DFT results

We ran r2SCAN (VASP) on As on Ge's site at the intrinsic stacking fault on (111) in Ge (Fd-3m) (charge +1) (remark: not checked against measurements) and found that its ΔE_seg (site adjacent to the fault plane, nearest position, negative = segregation favored) is -0.030 eV.

When substitutional Mo on the Au site at the (111) intrinsic stacking fault in Au (Fm-3m, cubic) is calculated with RPBE on r2SCAN geometries (remark: not checked against measurements), the ΔE_seg (site adjacent to the fault plane, nearest position, negative = segregation favored) is 0.077 eV and the segregation energy at the lowest-energy site near the fault (negative = bound) is 0.007 eV.

We ran RPBE on r2SCAN geometries on In substituting for Si at the (110) stacking fault in WSi2 (I4/mmm, tetragonal) (with a shift of 1/4[1-11]) (remark: not checked against measurements) and found that its ΔE_seg (site adjacent to the fault plane, nearest position, negative = segregation favored) is -0.072 eV.

We ran PBEsol on rescaled r2SCAN geometries (VASP) on B_Ga at the (110) APB in GaAs (F-43m, cubic) (after sliding sideways from the ideal structure, charge 0) (remark: not checked against measurements; the reference site may not be converged) and found that its ΔE_seg (site adjacent to the fault plane, nearest position, negative = segregation favored) is -0.198 eV.

We ran r²SCAN on Te on Si's site at the quadruple Shockley stacking fault (4,4) on (0001) in SiC (P63mc) (4H polytype, Zhdanov numbers counted towards the Si face, charge 0) (remark: not checked against measurements) and found that its ΔE_seg (site adjacent to the fault plane, nearest position, negative = segregation favored) is -0.148 eV and its segregation energy at the lowest-energy site near the fault (negative = bound) is -0.295 eV.

When Te solute atom at an Rh lattice site, coherent TB on (111), in Rh (Fm-3m, cubic) is calculated with r²SCAN (remark: not checked against measurements), the ΔE_seg (site adjacent to the fault plane, nearest position, negative = segregation favored) is -0.038 eV and the segregation energy at the lowest-energy site near the fault (negative = bound) is -0.050 eV.

We ran RPBE on r2SCAN geometries on zinc on the tungsten sublattice at the γus configuration for (110) slip by 1/2[1-11] in W (Im-3m, cubic) (remark: not checked against measurements; the reference site may not be converged) and found that its ΔE_seg (site adjacent to the fault plane, nearest position, negative = segregation favored) is -0.698 eV.

When B on Al's site at the inversion domain boundary of the type IDB* on (10-10) in AlN (P63mc) (charge 0) is calculated with HSE06 on r2SCAN geometries (remark: not checked against measurements), the ΔE_seg (site adjacent to the fault plane, nearest position, negative = segregation favored) is -0.169 eV.

When substitutional Ru at the Co site 0.1 Å below the Co/Si-terminated CoSi(100) surface is calculated with RPBE on rescaled rev-vdW-DF2 geometries (remark: the same calculation in rev-vdW-DF2 missed its lab check on pure metals), the segregation energy ΔE_seg referenced to a like site 4.3 Å beneath the surface (negative values favour this site) is -0.31 eV.

We ran RPBE on r2SCAN geometries on iron on the molybdenum sublattice at the γus configuration for (112) slip by 1/2[11-1] in Mo (Im-3m, cubic) (remark: not checked against measurements) and found that its ΔE_seg (site adjacent to the fault plane, nearest position, negative = segregation favored) is -0.435 eV.

When Sb on N's site at the I1 stacking fault on (0001) in InN (P63mc) (charge 0) is calculated with PBEsol on r2SCAN geometries (remark: not checked against measurements), the ΔE_seg (site adjacent to the fault plane, nearest position, negative = segregation favored) is -0.095 eV.

When iron on the aluminum sublattice at the γus configuration for (111) slip by 1/6[11-2] in Al (Fm-3m, cubic) is calculated with PBEsol on r2SCAN geometries (remark: not checked against measurements; the reference site may not be converged; this method finds another magnetic state), the ΔE_seg (site adjacent to the fault plane, nearest position, negative = segregation favored) is 0.134 eV and the segregation energy at the lowest-energy site near the fault (negative = bound) is -0.043 eV.

When silicon on the niobium sublattice at the γus configuration for (110) slip by 1/2[1-11] in Nb (Im-3m, cubic) is calculated with RPBE on r2SCAN geometries (remark: not checked against measurements), the ΔE_seg (site adjacent to the fault plane, nearest position, negative = segregation favored) is -0.200 eV.

When Cu on Ag's site at the top of the slip by 1/6[11-2] on (111) in Ag (Fm-3m) is calculated with RPBE on r2SCAN geometries (remark: not checked against measurements), the ΔE_seg (site adjacent to the fault plane, nearest position, negative = segregation favored) is 0.008 eV and the segregation energy at the lowest-energy site near the fault (negative = bound) is 0.001 eV.

When substitutional Y on the Ga site at the (111) intrinsic stacking fault in GaN (F-43m, cubic) (charge 0) is calculated with PBEsol on r2SCAN geometries (remark: not checked against measurements), the ΔE_seg (site adjacent to the fault plane, nearest position, negative = segregation favored) is -0.145 eV.

When substitutional V on the Ru site at the (111) intrinsic stacking fault in Ru (Fm-3m, cubic) is calculated with r²SCAN (remark: not checked against measurements), the ΔE_seg (site adjacent to the fault plane, nearest position, negative = segregation favored) is -0.034 eV.

When Te on As's site at the coherent twin boundary on (111) in InAs (F-43m) (a rotation twin, charge +1) is calculated with PBEsol on r2SCAN geometries (remark: not checked against measurements), the dopant segregation energy at the site closest to the fault plane, taken from the side of the polar fault with the lower dopant energy, negative values meaning segregation is favored is -0.015 eV.

When Si_Ru at the (110) APB in AlRu (Pm-3m, cubic) (with a shift of 1/2[1-11], after sliding sideways from the ideal structure) is calculated with PBEsol on r2SCAN geometries (remark: not checked against measurements; the reference site may not be converged), the ΔE_seg (site adjacent to the fault plane, nearest position, negative = segregation favored) is -0.206 eV.

We ran PBEsol on rescaled r2SCAN geometries (VASP) on substitutional C on the Si site at the (111) intrinsic stacking fault in Si (Fd-3m, cubic) (charge 0) (remark: not checked against measurements) and found that its ΔE_seg (site adjacent to the fault plane, nearest position, negative = segregation favored) is 0.040 eV and its segregation energy at the lowest-energy site near the fault (negative = bound) is -0.001 eV.

When C in place of one N atom 2.4 Å below the N-terminated ε-TaN(10-11) surface is calculated with BEEF-vdW on rescaled rev-vdW-DF2 geometries (remark: the same calculation in rev-vdW-DF2 missed its lab check on pure metals; reference state: run without spin, though it may be magnetic), the segregation energy ΔE_seg referenced to a like site 4.8 Å beneath the surface (negative values favour this site) is -0.11 eV.

When the TaSi2(10-12) slab with one P atom substituted at the Ta site 1.2 Å below its Si-terminated surface (P relaxes off the site) is calculated with r2SCAN+rVV10 on rescaled rev-vdW-DF2 geometries (remark: the same calculation in rev-vdW-DF2 missed its lab check on pure metals; metastable, as the impurity lies lower away from the site; reference state: metastable, as a structure with a displaced host atom lies lower), the segregation energy ΔE_seg referenced to a like site 4.2 Å beneath the surface (negative values favour this site) is -1.67 eV.

When Cu-site Ru at the (111) ESF in Cu (Fm-3m, cubic) is calculated with PBEsol on r2SCAN geometries (remark: not checked against measurements), the ΔE_seg (site adjacent to the fault plane, nearest position, negative = segregation favored) is 0.036 eV and the segregation energy at the lowest-energy site near the fault (negative = bound) is 0.014 eV.

When interstitial Na at the I1 stacking fault on (0001) in ZnO (P63mc) (charge +1) is calculated with PBEsol on r2SCAN geometries (remark: not checked against measurements), the minimum segregation energy over sites in the planar fault, for the side of the polar fault on which the defect has the lower energy, negative if bound to the fault is 0.633 eV and the dopant segregation energy at the most favorable site near the fault, taken from the side of the polar fault with the lower dopant energy, negative values meaning segregation is favored is 0.007 eV.

We ran r²SCAN on Pt substituting for Mo at the (110) stacking fault in MoSi2 (I4/mmm, tetragonal) (with a shift of 1/4[1-11]) (remark: not checked against measurements) and found that its ΔE_seg (site adjacent to the fault plane, nearest position, negative = segregation favored) is 0.400 eV and its segregation energy at the lowest-energy site near the fault (negative = bound) is -0.113 eV.

When Au solute atom at an Pt lattice site, coherent TB on (111), in Pt (Fm-3m, cubic) is calculated with r²SCAN (remark: not checked against measurements), the ΔE_seg (site adjacent to the fault plane, nearest position, negative = segregation favored) is -0.029 eV and the segregation energy at the lowest-energy site near the fault (negative = bound) is -0.032 eV.

We ran HSE06 on r2SCAN geometries on substitutional Sc on the Zn site at the (111) intrinsic stacking fault in ZnTe (F-43m, cubic) (charge +1) (remark: not checked against measurements) and found that its dopant segregation energy at the site closest to the fault plane, taken from the side of the polar fault with the lower dopant energy, negative values meaning segregation is favored is -0.048 eV.

We ran r2SCAN (VASP) on Si_Sb at the (110) APB in GaSb (F-43m, cubic) (charge -1) (remark: not checked against measurements) and found that its ΔE_seg (site adjacent to the fault plane, nearest position, negative = segregation favored) is -0.114 eV.

When Cr_Al at the (110) APB in AlNi (Pm-3m, cubic) (with a shift of 1/2[1-11], after sliding sideways from the ideal structure) is calculated with r²SCAN (remark: not checked against measurements), the ΔE_seg (site adjacent to the fault plane, nearest position, negative = segregation favored) is -0.096 eV.

We ran r2SCAN+rVV10 on rescaled rev-vdW-DF2 geometries on the IrSi(011) slab with one Sn atom substituted at the Ir site 0.8 Å below its Si-terminated surface (axes b < a < c, Sn relaxes off the site) (remark: the same calculation in rev-vdW-DF2 missed its lab check on pure metals; reference state: a whole plane shifted sideways, so it may depend on the slab's size; reference state: metastable, as a structure with a displaced host atom lies lower) and found that its segregation energy ΔE_seg referenced to a like site 3.5 Å beneath the surface (negative values favour this site) is -1.66 eV.

When substitutional Si on the C site at the (111) intrinsic stacking fault in C (Fd-3m, cubic) (charge 0) is calculated with PBEsol on rescaled r2SCAN geometries (VASP) (remark: not checked against measurements), the ΔE_seg (site adjacent to the fault plane, nearest position, negative = segregation favored) is -0.394 eV.

When Ru on Al's site at the antiphase boundary on (110) in IrAl (Pm-3m) (with a shift of 1/2[1-11], after sliding sideways from the ideal structure) is calculated with PBEsol on r2SCAN geometries (remark: not checked against measurements; the guest's magnetic state differs between sites; this method finds another magnetic state), the ΔE_seg (site adjacent to the fault plane, nearest position, negative = segregation favored) is -0.605 eV.

We ran RPBE on r2SCAN geometries on interstitial helium at a coherent (111) twin boundary in Ir (Fm-3m, cubic) (remark: not checked against measurements) and found that its defect–fault interaction energy at the energetically preferred fault site, negative if attractive is -0.112 eV.